* a-InGaZnO4 containing one V_O, realization no. 7 of the 168-atom cell: HISS (remark: a learned potential made the glass; not checked against measurements) energy separation E_C − E_T for the +2/0 transition between the lowest-energy sites of the two charge states 0.00 eV
* an O vacancy in amorphous In-Ga-Zn oxide (In:Ga:Zn = 5:1:6), 162-atom sample no. 7: DD-PBE0 (remark: a learned potential made the glass; not checked against measurements; corrected for the glass's own relaxation) energy separation E_C − E_T for the +2/0 transition between the lowest-energy sites of the two charge states -0.17 eV